DFT results

Calculations on Fe2PtNi9 (space group P4/mmm, #123) with GGA-PBEsol yield a magnetic moment of 0.95 Bohr magnetons per atom.

With GGA-PBE, we obtain for Ce2SnS5 (space group Pbam) (+1% biaxial strain in the (100) plane) a magnetic moment of 0.18 Bohr magnetons per atom.

With LDA, we obtain for CuMoP2S6 (space group C2) a magnetic moment of 0.27 Bohr magnetons per atom.

With GGA-PBEsol, we obtain for Ca2HfRuO6 (space group I4/m, #87) a magnetic moment of 0.20 Bohr magnetons per atom.